Calculated properties

a calculation of effective masses (r2SCAN on HSE06's structure, without spin-orbit coupling) run on BaSr3O4 [Pm-3m] finished: splitting between the spin-up and spin-down conduction band minima = 0.00 eV, energy separation to the next conduction band at the CBM = 0.00 eV, minimum splitting between the top two valence bands near the VBM = 0.00 eV, hole effective mass in the lightest direction = 0.93 m_e, largest principal effective mass of holes = 0.93 m_e, splitting between the spin-up and spin-down valence band maxima = 0.00 eV
a calculation of effective masses (r2SCAN on HSE06's structure, without spin-orbit coupling) run on calcium orthostannate [Pbam] finished: splitting between the spin-up and spin-down conduction band minima = 0.00 eV, energy separation to the next conduction band at the CBM = 1.55 eV, minimum splitting between the top two valence bands near the VBM = 0.00 eV, hole effective mass in the lightest direction = 2.27 m_e, largest principal effective mass of holes = 4.27 m_e, splitting between the spin-up and spin-down valence band maxima = 0.00 eV
a calculation of effective masses (r2SCAN on HSE06's structure, without spin-orbit coupling) run on Cu7PS6 [P213] finished: splitting between the spin-up and spin-down conduction band minima = 0.00 eV, energy separation to the next conduction band at the CBM = 0.50 eV, minimum splitting between the top two valence bands near the VBM = 0.00 eV, hole effective mass in the lightest direction = 5.58 m_e, largest principal effective mass of holes = 5.58 m_e, splitting between the spin-up and spin-down valence band maxima = 0.00 eV
DFT-r2SCAN run on ScP5 [P21/m] finished: splitting between the spin-up and spin-down conduction band minima = 0.00 eV, energy separation to the next conduction band at the CBM = 0.77 eV, minimum splitting between the top two valence bands near the VBM = 0.01 eV, hole effective mass in the lightest direction = 0.41 m_e, largest principal effective mass of holes = 1.25 m_e, splitting between the spin-up and spin-down valence band maxima = 0.00 eV